First-principles data

When the (110) RhPdZnGa surface (space group P4mm) (6.4 Å thick layer) is calculated with DFT-HSE06, the work function Φ is 4.6 eV.

We ran DFT (LDA) on a (110) film of PtCuAl (about 8 Å thick) and found that its work function Φ is 4.9 eV.

We ran HISS on the (100) surface of Ba5Sr4 (space group I4/mmm) (21.5 Å film) and found that its work function Φ is 2.4 eV.

When the (110) surface of RuIrCuAl (space group P4mm) (4.0 Å film) is calculated with vdW-DF3-opt1, the work function Φ is 5.1 eV.

We ran DFT-PBEsol on the (100) Ca2Pd2Au3 surface (space group C2/m) (13.4 Å thick layer) and found that its work function Φ is 3.5 eV.

We ran r2SCAN+D3(BJ) on the (110) surface of NbRh4Al5 (space group P4/mmm) (6.3 Å film) and found that its work function Φ is 4.6 eV.

When the (11-20) SrNiCu2 surface (space group R3m) (10.3 Å thick layer) is calculated with DFT-r2SCAN, the work function Φ is 3.3 eV.

When the (11-20) NbWSi2C4 surface (space group P3m1) (4.7 Å thick layer) is calculated with r2SCAN+SOC, the work function Φ is 4.3 eV.

When the (11-20) RhCu3Al6 surface (space group P3m1) (8.3 Å thick layer) is calculated with r2SCAN+D3(BJ), the work function Φ is 4.7 eV.

We ran DFT-PBEsol on the (100) Pd5Au surface (space group C2/m) (11.3 Å thick layer) and found that its work function Φ is 5.4 eV.

When the (101) La2SbO2 surface (space group I4/mmm) (7.7 Å thick layer) is calculated with DFT-HSE06 (remark: doubtful: the cells may differ in a second way, such as a distortion that only some of them made, so their differences needn't come from the stated change), the work function Φ is 1.7 eV.

We ran DFT-HSE06 on the (001) Co2Pt3Ni4 surface (space group C2/m) (11.1 Å thick layer) and found that its work function Φ is 4.5 eV.